Calculated properties

| compound | space group | method | Θ_D (elastic) [K] |
|---|---|---|---|
| Co2 Fe2 Mn1 | P-1 | MACE-MPA-0 (machine-learned potential) | 429.7 |
| Ga1 In1 Se3 | Cc | r2SCAN meta-GGA | 199.1 |
| Cd5HgSe6 | P31m | r2SCAN meta-GGA | 171.6 |
| ordered In0.2Al0.8As0.4Sb0.6 | Cm | SevenNet-0+D3(BJ) (machine-learned potential) | 229.8 |
| Cu1 Ga2 Sc2 | C2/m | DFT (PBEsol) | 395.2 |
| Ba2 In1 Te4 | P21/m | DFT (PBEsol) | 154.3 |
| Al1 Au3 In1 | P21/m | DFT (PBEsol) | 155.5 |
| Pd5Se | C2/m | DFT (PBEsol) | 266.2 |